Within DFT-r2SCAN, Cu1 Pd3 Zn6 in P2<sub>1</sub>/m is found to have a palladium 4d occupation number per atom of 9.6, an E<sub>F</sub>-referenced center of mass of the occupied Pd 4d partial DOS of -3.38 eV, a copper 3d occupation number per atom of 9.8, an E<sub>F</sub>-referenced center of mass of the occupied Cu 3d partial DOS of -3.23 eV, a zinc 3d occupation number per atom of 10 and an E<sub>F</sub>-referenced center of mass of the occupied Zn 3d partial DOS of -7.65 eV.
Ba2 Ga4 In1 Pt3 in P-4m2 was studied in DFT-r2SCAN, where its indium 5p occupation number per atom equals 2.3, its E<sub>F</sub>-referenced center of mass of the occupied In 5p partial DOS equals -3.49 eV, its gallium 4s occupation number per atom equals 1.3, its E<sub>F</sub>-referenced center of mass of the occupied Ga 4s partial DOS equals -6.31 eV, its gallium 4p occupation number per atom equals 2.2 and its E<sub>F</sub>-referenced center of mass of the occupied Ga 4p partial DOS equals -3.11 eV.
Within r2SCAN+rVV10, C<sub>14</sub>H<sub>18</sub>MgO<sub>6</sub> in P2<sub>1</sub>/c is found to have a hydrogen 1s occupation number per atom of 0.6, an occupied H 1s band center relative to the valence band maximum of -4.87 eV, a carbon 2p occupation number per atom of 2.7, an occupied C 2p band center relative to the valence band maximum of -5.02 eV, an oxygen 2p occupation number per atom of 4.7 and an occupied O 2p band center relative to the valence band maximum of -3.57 eV.
C2 Co1 Tb1 in Amm2 was studied in DFT-r2SCAN, where its terbium 5d occupation number per atom equals 2.0, its E<sub>F</sub>-referenced center of mass of the occupied Tb 5d partial DOS equals -3.85 eV, its cobalt 3d occupation number per atom equals 7.8, its E<sub>F</sub>-referenced center of mass of the occupied Co 3d partial DOS equals -1.83 eV, its carbon 2p occupation number per atom equals 3.3 and its E<sub>F</sub>-referenced center of mass of the occupied C 2p partial DOS equals -5.13 eV.
Within r2SCAN+rVV10, Na2PbInBr5 in Cmc21 is found to have a lead 6s occupation number per atom of 2.0, an occupied Pb 6s band center relative to the valence band maximum of -6.78 eV, a lead 6p occupation number per atom of 1.4, an indium 5s occupation number per atom of 1.9, an occupied In 5s band center relative to the valence band maximum of -2.23 eV and an indium 5p occupation number per atom of 0.9.
Fr2 Pt1 S2 in Immm was studied in r2SCAN+rVV10, where its platinum 5d occupation number per atom equals 8.7, its occupied Pt 5d band center relative to the valence band maximum equals -2.81 eV, its sulfur 3p occupation number per atom equals 4.9 and its occupied S 3p band center relative to the valence band maximum equals -3.03 eV.
Within r2SCAN+rVV10, C<sub>13</sub>H<sub>19</sub>N<sub>5</sub>O<sub>3</sub> in P-1 is found to have a carbon 2p occupation number per atom of 2.6, an occupied C 2p band center relative to the valence band maximum of -4.78 eV, a hydrogen 1s occupation number per atom of 0.7, an occupied H 1s band center relative to the valence band maximum of -4.93 eV, an oxygen 2p occupation number per atom of 4.7 and an occupied O 2p band center relative to the valence band maximum of -2.54 eV.
BaCm<sub>2</sub>Si<sub>2</sub>S<sub>8</sub> in Cc was studied in DFT-r2SCAN, where its sulfur 3p occupation number per atom equals 4.7 and its occupied S 3p band center relative to the valence band maximum equals -2.10 eV.
Within r2SCAN+U, Bi1 La1 Mn2 O6 in Pmc2<sub>1</sub> is found to have a bismuth 6p occupation number per atom of 1.3, an occupied Bi 6p band center relative to the valence band maximum of -4.86 eV, a manganese 3d occupation number per atom of 4.9, an occupied Mn 3d band center relative to the valence band maximum of -4.16 eV, an oxygen 2p occupation number per atom of 5.0 and an occupied O 2p band center relative to the valence band maximum of -3.69 eV.
Al6 Cu1 Ga2 in Immm was studied in DFT-r2SCAN, where its copper 3d occupation number per atom equals 9.7, its E<sub>F</sub>-referenced center of mass of the occupied Cu 3d partial DOS equals -4.74 eV, its gallium 4s occupation number per atom equals 1.0, its E<sub>F</sub>-referenced center of mass of the occupied Ga 4s partial DOS equals -7.77 eV, its gallium 4p occupation number per atom equals 2.6 and its E<sub>F</sub>-referenced center of mass of the occupied Ga 4p partial DOS equals -4.05 eV.
Within DFT-r2SCAN, Al1 Fe1 Nb1 Ni1 in F-43m is found to have a niobium 4d occupation number per atom of 4.4, an E<sub>F</sub>-referenced center of mass of the occupied Nb 4d partial DOS of -2.90 eV, an iron 3d occupation number per atom of 6.9, an E<sub>F</sub>-referenced center of mass of the occupied Fe 3d partial DOS of -1.71 eV, a nickel 3d occupation number per atom of 8.7 and an E<sub>F</sub>-referenced center of mass of the occupied Ni 3d partial DOS of -2.74 eV.
Within DFT-r2SCAN, Au5 Ni2 Pd5 in C2/m is found to have a nickel 3d occupation number per atom of 8.7, an E<sub>F</sub>-referenced center of mass of the occupied Ni 3d partial DOS of -2.10 eV, a palladium 4d occupation number per atom of 9.4, an E<sub>F</sub>-referenced center of mass of the occupied Pd 4d partial DOS of -2.31 eV, a gold 5d occupation number per atom of 9.7 and an E<sub>F</sub>-referenced center of mass of the occupied Au 5d partial DOS of -4.29 eV.
LiWP2O7 in P21 was studied in r2SCAN+U, where its tungsten 5d occupation number per atom equals 3.9, its occupied W 5d band center relative to the valence band maximum equals -2.64 eV, its phosphorus 3p occupation number per atom equals 1.0, its occupied P 3p band center relative to the valence band maximum equals -7.26 eV, its oxygen 2p occupation number per atom equals 4.9 and its occupied O 2p band center relative to the valence band maximum equals -5.05 eV.
Cl6 Na1 O2 Re2 in Immm was studied in r2SCAN+rVV10, where its rhenium 5d occupation number per atom equals 4.8, its E<sub>F</sub>-referenced center of mass of the occupied Re 5d partial DOS equals -4.61 eV, its oxygen 2p occupation number per atom equals 4.7, its E<sub>F</sub>-referenced center of mass of the occupied O 2p partial DOS equals -5.84 eV, its chlorine 3p occupation number per atom equals 5.3 and its E<sub>F</sub>-referenced center of mass of the occupied Cl 3p partial DOS equals -3.97 eV.
Within DFT-r2SCAN, K4 S14 Ti3 in C2/c is found to have a potassium 3p occupation number per atom of 6.0, an occupied K 3p band center relative to the valence band maximum of -13.42 eV, a titanium 3d occupation number per atom of 2.7, an occupied Ti 3d band center relative to the valence band maximum of -2.37 eV, a sulfur 3p occupation number per atom of 4.5 and an occupied S 3p band center relative to the valence band maximum of -2.81 eV.
Within r2SCAN+U, Fe3 Nb1 O24 P6 V2 in R3 is found to have an iron 3d occupation number per atom of 5.6, an occupied Fe 3d band center relative to the valence band maximum of -7.48 eV, a niobium 4d occupation number per atom of 2.5, an occupied Nb 4d band center relative to the valence band maximum of -6.97 eV, a vanadium 3d occupation number per atom of 3.4 and an occupied V 3d band center relative to the valence band maximum of -0.87 eV.
Within DFT-r2SCAN, Cr1 Ru2 Sb1 in Fm-3m is found to have a ruthenium 4d occupation number per atom of 7.6, an E<sub>F</sub>-referenced center of mass of the occupied Ru 4d partial DOS of -2.98 eV, a chromium 3d occupation number per atom of 4.9, an E<sub>F</sub>-referenced center of mass of the occupied Cr 3d partial DOS of -2.19 eV, an antimony 5s occupation number per atom of 1.4 and an E<sub>F</sub>-referenced center of mass of the occupied Sb 5s partial DOS of -11.38 eV.
Within DFT-r2SCAN, Co1 La3 Si2 in Pnma is found to have a lanthanum 5d occupation number per atom of 2.2, an E<sub>F</sub>-referenced center of mass of the occupied La 5d partial DOS of -1.93 eV, a lanthanum 4f occupation number per atom of 0.2, an E<sub>F</sub>-referenced center of mass of the occupied La 4f partial DOS of -1.30 eV, a cobalt 3d occupation number per atom of 7.8 and an E<sub>F</sub>-referenced center of mass of the occupied Co 3d partial DOS of -1.72 eV.
Within DFT-r2SCAN, La2Mg3Rh2 in C2/m is found to have a lanthanum 5d occupation number per atom of 2.5, an E<sub>F</sub>-referenced center of mass of the occupied La 5d partial DOS of -1.93 eV, a lanthanum 4f occupation number per atom of 0.2, an E<sub>F</sub>-referenced center of mass of the occupied La 4f partial DOS of -1.61 eV, a rhodium 4d occupation number per atom of 8.6 and an E<sub>F</sub>-referenced center of mass of the occupied Rh 4d partial DOS of -2.21 eV.
Within DFT-r2SCAN, Al4 Ba1 La1 in F-43m is found to have a barium 5p occupation number per atom of 5.8, an E<sub>F</sub>-referenced center of mass of the occupied Ba 5p partial DOS of -13.54 eV, a lanthanum 5d occupation number per atom of 2.5, an E<sub>F</sub>-referenced center of mass of the occupied La 5d partial DOS of -2.05 eV, a lanthanum 4f occupation number per atom of 0.2 and an E<sub>F</sub>-referenced center of mass of the occupied La 4f partial DOS of -1.27 eV.
Within r2SCAN+U, Gd1 O4 V2 in C2 is found to have a gadolinium 5d occupation number per atom of 1.2, an occupied Gd 5d band center relative to the valence band maximum of -5.07 eV, a gadolinium 4f occupation number per atom of 7.1, an occupied Gd 4f band center relative to the valence band maximum of -4.07 eV, a vanadium 3d occupation number per atom of 3.3 and an occupied V 3d band center relative to the valence band maximum of -1.90 eV.
Within r2SCAN+rVV10, Cl6 Hg2 Tl2 Zr1 in C2/m is found to have a chlorine 3p occupation number per atom of 5.4 and an occupied Cl 3p band center relative to the valence band maximum of -2.96 eV.
Ga1 Si3 Zr5 in P6<sub>3</sub>/mcm was studied in DFT-r2SCAN, where its zirconium 4d occupation number per atom equals 3.2, its E<sub>F</sub>-referenced center of mass of the occupied Zr 4d partial DOS equals -1.82 eV, its gallium 4s occupation number per atom equals 1.1, its E<sub>F</sub>-referenced center of mass of the occupied Ga 4s partial DOS equals -6.62 eV, its gallium 4p occupation number per atom equals 2.1 and its E<sub>F</sub>-referenced center of mass of the occupied Ga 4p partial DOS equals -2.82 eV.
Within r2SCAN+rVV10, In3 Se1 Te2 in I4/mmm is found to have an indium 5s occupation number per atom of 1.4, an E<sub>F</sub>-referenced center of mass of the occupied In 5s partial DOS of -4.78 eV, an indium 5p occupation number per atom of 1.5, a tellurium 5s occupation number per atom of 1.7, an E<sub>F</sub>-referenced center of mass of the occupied Te 5s partial DOS of -11.80 eV and a tellurium 5p occupation number per atom of 4.2.